GaSb (#216), triaxial tension, σ_1 = σ_2 = σ_3 | r²SCAN | minimum Ga–Sb distance at maximum stress among atoms that are neighbors in the unstrained crystal 3.03 Å | maximum Ga–Sb bond length at peak stress (bonds as defined in the unstrained crystal) 3.03 Å